gas-phase reaction Rh(EtCp)(chd) → Rh(chd) + EtCp, chd: 1,3-cyclohexadiene by r2SCAN+rVV10//PBE0-D3(BJ) (remark: not checked against measurements; a structure keeps a stray imaginary mode) => reaction enthalpy at 298 K 444.2 kJ mol⁻¹
bare C54-TiSi2(001), Cl atom (bonded to Ti of the surface) of reacted TiCl4 (split into Cl3Ti (on Si and Ti) and Cl (on Ti)), coverage 0.64 per nm² by r2SCAN+rVV10 (remark: the thin slab distorts; the surface is metastable, as it has a lower form; other products may be lower) => d(Cl–Ti_surf) 2.27 Å, Δz above the uppermost heavy atom of the adsorbate-free surface 2.4 Å
M-phase (P21/c) Hf0.5Zr0.5O2 (010) film with 6 layers of metal ions and vacuum on both sides, 1 HCl adsorbed on each side of the slab per 27 Å² cell, alternating Hf and Zr cation planes by r2SCAN+rVV10 (remark: not checked against measurements; sensitive to the arrangement of H) => layer-averaged cation Bader charge (cation layer 1, numbered from the side with the higher vacuum level) 2.61 e, layer-averaged cation Bader charge (cation layer 2, numbered from the side with the higher vacuum level) 2.66 e, layer-averaged cation Bader charge (cation layer 3, numbered from the side with the higher vacuum level) 2.66 e, layer-averaged cation Bader charge (cation layer 4, numbered from the side with the higher vacuum level) 2.66 e, layer-averaged cation Bader charge (cation layer 5, numbered from the side with the higher vacuum level) 2.66 e, layer-averaged cation Bader charge (cation layer 6, numbered from the side with the higher vacuum level) 2.61 e
gaseous SnEt, name: ethyltin by CCSD(T)//ωB97X-D3(BJ) (remark: not checked against measurements) => IP_vert 6.73 eV, adiabatic IP 6.71 eV, vertical electron affinity (VEA) 0.93 eV, adiabatic electron affinity EA_ad 0.98 eV, VDE (anion) 0.99 eV
NH3 adsorbed on Si(110), with one H on each top Si atom, coverage 0.80 per nm², intact by r2SCAN+rVV10 => net QTAIM charge of the adsorbate 0.01 e, shift in the local vacuum level above the surface upon adsorption -0.41 eV
bare α-Al2O3(0001), Cl atom (in Cl4Mo; bonded to Mo, and to Al of the surface; Cl-Mo 2.55 Å, Cl-surface Al 2.23 Å) of the adsorbed product of the step MoCl5 → MoCl4* + Cl*, coverage 0.73 per nm² by r2SCAN ΔSCF on r2SCAN+rVV10 geometries (remark: its lab check passed, but had no case like this; the product may have lower forms) => EB(Cl 2p3/2) (adsorbate-free surface E_vac = 0, calibrated to one experimental line) 204.66 eV
aqueous half-reaction [RuF(OH)3(H2O)2] + e⁻ ⇌ [RuF(OH)3(H2O)2]⁻ by PBE0-D3(BJ)/SMD//B3LYP-D4 with no outer waters and a literature proton hydration energy (remark: the same calculation in ωB97M-V/SMD missed its lab check; the method's mean absolute error on like measurements is 0.38 V) => standard reduction potential E° versus the standard hydrogen electrode -0.30 V
gas-phase reaction B(OMe)3 → B(OMe)2 + OMe by r2SCAN-D4//PBE0-D3(BJ) (remark: not checked against measurements) => BDE_298 526.1 kJ mol⁻¹
Si dangling bond (backed by three O) with B in place of the Si near the interface of SiO2 on Si0.75Ge0.25(110) strained to Si, 4.3 Å into the a-SiO2 from interface 2 by r2SCAN (remark: one site in one model; shallow levels aren't counted) => thermodynamically stable charge state for all Fermi levels in the Si0.75Ge0.25 gap 0.00 e
the gas-phase dissociation SiH2(tBu)⁻ → SiH2 + tBu⁻ by ωB97M-V//ωB97X-D3(BJ) (remark: not checked against measurements) => ΔE_diss(0 K) 3.76 eV
O vacancy near the amorphous SiO2/amorphous InGaZnO4 interface (model 2), a-InGaZnO4 side, 4.2 Å from interface 1, site with 3 Ga nearest neighbors by HSE06 (remark: one site in one model) => total spin moment in charge state +1 1 μB, shortest distance between Ga atoms on opposite sides of the vacancy, charge state +1 3.29 Å, Hirshfeld spin population of the most spin-polarized atom, Ga, charge state +1 0.36 μB
ZrO2:(Al,F) in the polar Pca2₁ phase, 3.12% cation-site Al and 1.56% anion-site F, zero stress, single Zr31AlO63F SQS cell, homogeneous polarization switching with polar and spacer layers interchanged by r2SCAN+rVV10 (remark: not checked against measurements; the band's highest image may be no saddle; another path to the same state is lower) => activation barrier for ferroelectric switching 95.4 meV per formula unit
OH-terminated amorphous HfO2 (6.7 OH nm⁻²), reaction O-H* + HfCl4 → O-HfCl3* + HCl at a full inhibitor layer of hexanethiol (bound by HexSH + OH* → C6H13S* + H2O; 4.2 per nm²), less one molecule per cell,, slab cell with a surface area of 1.19 nm² by optB88-vdW//r2SCAN+rVV10 (remark: not checked against measurements; one patch of a glass that a learned potential made; the separated products may be too high) => overall reaction energy, separated reactants to separated products -0.92 eV
the gas-phase dissociative electron attachment e⁻ + MoCl(OH) → Mo(OH)⁻ + Cl by r2SCAN-D4//ωB97X-D3(BJ) (remark: not checked against measurements) => thermochemical onset at 0 K 3.75 eV
amorphous In-Ga-O with In:Ga = 1:1, O atom (bonded to 1 In and 2 Ga at 1.82 to 2.12 Å), no defects, quench #4 by r2SCAN with semicore states (remark: such values missed their lab check; a learned potential made the glass) => oxygen-17 quadrupolar coupling C_Q 5.09 MHz
As dangling bond (backed by one As, one Ga and one In) with added H near the interface of Al2O3 on As-terminated In0.5Ga0.5As(001), interface 1 (Al2O3 on the upper As-terminated In0.5Ga0.5As(001) face), 0.9 Å into the In0.5Ga0.5As by HISS (remark: one site in one model; one charge is only metastable; a lower structure may be missing; the defect moves or rebonds away from this site; the same calculation in HSE06 missed its lab check) => Et − Ev (0/-1), In0.5Ga0.5As 1.34 eV
amorphous SiO2 with 4.1 OH per nm², reaction O-H* + Hf(MeCp)2Me(OMe) → O-Hf(MeCp)2Me* + MeOH (Hf(MeCp)2Me(OMe) = methoxo(methyl)bis(methylcyclopentadienyl)hafnium) at a full inhibitor layer of acetic acid (bound by AcOH + OH* → C2H3O2* + H2O; 3.4 per nm²), 1.45 nm² cell, gas at 10 Pa by transition-state theory on rev-vdW-DF2//r2SCAN+rVV10 (remark: not checked against measurements; a spectator ligand has slipped on or left its metal; from a constrained structure, not a true saddle; one patch of a glass that a learned potential made; the slab has a lower form; with estimated vibrations) => log10 k_fwd (k_fwd in s⁻¹, adsorbed reactant) at 250 °C -9.9
HCO/Ru(10-15) adsorption system by rev-vdW-DF2 => net atoms-in-molecules (AIM) charge of the adsorbate -0.82 e, Δφ on adsorption at 1.35 nm² per adsorbate 0.00 eV, highest harmonic vibrational frequency of the adsorbate 1999 cm^-1
gaseous ZrCl3(SMe), name: trichloro(methanethiolato)zirconium by ωB97M-V//ωB97X-D3(BJ) => Zr 4d character of the excess-electron orbital in the relaxed anion 74 %, Cl 3p character of the excess-electron orbital in the relaxed anion 11 %, fraction of the excess-electron orbital not spanned by the occupied free-atom shells at the anion equilibrium geometry 9 %, root-mean-square orbital radius r_rms of the excess electron (relaxed anion) 1.7 Å
reaction MoOCl4* + SiCl3* → MoOCl3* + SiCl4* on the Si-terminated tetragonal MoSi2(112) surface by harmonic transition-state theory on optB88-vdW//rev-vdW-DF2 (remark: the same calculation in rev-vdW-DF2 missed its lab check on barriers; a lower path, on which other bonds change too, may exist; a much lower path may exist; further bonds break past the saddle) => common logarithm of the rate constant of the back reaction in s⁻¹ per site, at 300 °C and unit coverages -1.2
tetragonal (P42/nmc) Hf0.5Zr0.5O2 with Si on 9.38% of the cation sites, stress-free, one quasi-random Zr15Hf14Si3O64 cell by HSE06 (remark: not checked against measurements; the tetragonal cell is distorted, and is tetragonal only on average) => short lattice constant of the pseudocubic cell 5.030 Å, intermediate pseudo-cubic cell parameter 5.033 Å, longest pseudocubic lattice constant 5.249 Å
W⁻ formation from gaseous W(OH) by electron attachment with loss of neutral OH by B2GP-PLYP-D3(BJ)//ωB97X-D3(BJ) (remark: not checked against measurements; includes a large, rough spin-orbit shift; a ground state's spin is unsure) => thermochemical onset at 0 K 3.63 eV
Ta3N5 [Cmcm], interstitial Ni, with the pure elements as reservoirs by rev-vdW-DF2 with HSE06 band edges (remark: a lower state may be missing; not checked against measurements) => E_form (EF at midgap) 0.45 eV, stable charge state q at midgap EF 1 e
amorphous InGaZnO4 (cooled at 3 K/ps), O atom (bonded to 2 Ga and 1 Zn; 2.61 Å from the defect) at interstitial H (charge -1; as H on metal; nearest metals Zn at 1.8 Å, Zn at 2.0 Å, Ga at 2.0 Å, Ga at 2.8 Å and Zn at 3.1 Å) by HSE06 on r2SCAN geometries (remark: such values missed their lab check; a learned potential made the glass; usually not the lowest form at this charge) => oxygen-17 quadrupolar coupling C_Q -5.83 MHz
gaseous NiCl2, name: nickel dichloride by B2GP-PLYP-D3(BJ)//ωB97X-D3(BJ) (remark: not checked against measurements; an electronic state is unsure) => vertical electron affinity (VEA) 3.35 eV
monoclinic (P21/c) ZrO2 with Y on 6.25% of the cation sites and compensating vacancies on 1.56% of the O sites, clamped to the polar phase's (001) plane at -2% biaxial strain, in its own lowest orientation, one quasi-random Zr30Y2O63 cell by r2SCAN+rVV10 => effective coordination number of Y 6.7, mean bond length at Y sites 2.247 Å, effective coordination number of Zr 6.5, mean bond length at Zr sites 2.119 Å, effective coordination number of O 3.4, mean bond length at O sites 2.124 Å
clean Ru(0001) vs. a-Si3N4 bearing 4.3 NH2/nm² and 4.3 NH/nm², initial uptake of MoF6 with no inhibitor, precursor pressure of 10 Pa by transition-state theory on rev-vdW-DF2//r2SCAN+rVV10 (no better than guessing on published processes) (remark: this method missed its lab check on sticking probabilities; first steps on ideal surfaces, not a film's selectivity; one patch of a glass that a learned potential made; the limits are for a further step that takes 1 s or no time; the slab has a lower form; this approach missed its lab check on selectivity) => lower limit of log_10[R_uptake(Ru(0001))/R_uptake(Si3N4)] at 400 °C 0.6, lower limit of log_10[R_uptake(Ru(0001))/R_uptake(Si3N4)] at 550 °C -1.6, upper bound on log10 of the uptake-rate ratio, Ru(0001) to Si3N4, at 400 °C 2.9, upper bound on log10 of the uptake-rate ratio, Ru(0001) to Si3N4, at 550 °C 3.3
the gas-phase dissociative ionization e⁻ + SnMe3(NCO) → SnMe2(NCO)⁺ + CH3 + 2 e⁻ by r2SCAN-D4//ωB97X-D3(BJ) (remark: not checked against measurements) => thermochemical onset at 0 K 9.68 eV
CH2C* dissociation to CHC* + H* at the (321) surface of molybdenum by harmonic transition-state theory on rev-vdW-DF2 (remark: this method missed its lab check on barriers) => log10 of the forward rate constant in s⁻¹ at 200 °C 9.6, log10 of the forward rate constant in s⁻¹ at 300 °C 10.3, log10 of the forward rate constant in s⁻¹ at 400 °C 10.7, common logarithm of the rate constant of the back reaction in s⁻¹ per site, at 300 °C and unit coverages 3.0
InCl2⁻ + PH3⁺ ion-pair channel of gas-phase InCl2(PH3) under electron impact by ωB97M-V//ωB97X-D3(BJ) (remark: not checked against measurements) => thermochemical onset at 0 K 6.96 eV
the gas-phase dissociation WSF4 → WSF3 + F by PBE0-D3(BJ)//ωB97X-D3(BJ) (remark: not checked against measurements) => dissociation energy at 0 K 5.30 eV
gas-phase reaction Zn(NEt2)2 → Zn(NEt2) + NEt2 by PBE0-D3(BJ) (remark: not checked against measurements) => BDE_298 288.4 kJ mol⁻¹, entropy change of the reaction at 298 K and 1 bar 200 J/(mol K)